Simulation summary

## V3ZnN [Cmcm]
r2SCAN results
magnetic moment: 0.00 μ_B/atom

## MnVO4 [I41md]
r2SCAN+U results
magnetic moment: 0.67 μ_B/atom

## Ba11Fe6O8(AsO3)2(AsO4)6 [C2]
r2SCAN results
mean atomic volume: 16.5 A^3/atom

## LiTiO2 [Cm]
r2SCAN results
magnetic moment: 0.00 μ_B/atom

## Cu2RuO5 [P1]
HSE06 results
highest magnetic moment on any atom: 1.50 Bohr magnetons
magnetic polarization J: 0.14 T
energy of the lowest non-ferromagnetic order relative to the ferromagnetic state: -66 meV per magnetic atom

## In12P10S3 [R3], (13-44) surface
r2SCAN+rVV10 results
surface energy γ: 0.80 J m⁻²

## ThScAu2InSn [I-4]
HSE06 results
theoretical min. direct gap: 0.24 eV

## Sr2CuNiCoFeN4 [P2]
r2SCAN results
magnetic moment: 0.00 μ_B/atom

## Mn2CoGeC [P4/mmm]
r2SCAN results
mean atomic volume: 12.1 A^3/atom

## Nb6Si [Cmcm]
r2SCAN results
theoretical density: 7.90 g/cm³
energy relative to competing phases: 66 meV atom⁻¹
cohesive energy (E_coh): 6.39 eV/atom
DOS(EF): 0.81 per eV per atom

## LaY2AlO6 [Cmc21]
r2SCAN results
compression modulus: 138 GPa

## Cs2NiO3 [Pbcm]
r2SCAN results
magnetic moment: 0.00 μ_B/atom

## CaMnTc2O6 [P42/nmc]
r2SCAN linear response results
Weiss constant θ from linear-response Jij: -611 K

## V2P3 [P63/mmc]
the learned potential PET-OMATPES, at its own relaxed structure and not DFT's results
mean atomic volume of the MLFF-optimized structure: 14.52 A^3/atom
formation energy ΔEf with structures relaxed and evaluated by a machine-learned interatomic potential: -0.637 eV/atom
ML-potential decomposition energy (negative if stable, all structures relaxed with the same potential): 93 meV atom⁻¹

## GaSnNO4 [Pmn21]
r2SCAN+rVV10 results
enthalpy of formation: -1.60 eV/atom

## Mn8Si [I4/mmm]
r2SCAN results
magnetic moment: 0.00 μ_B/atom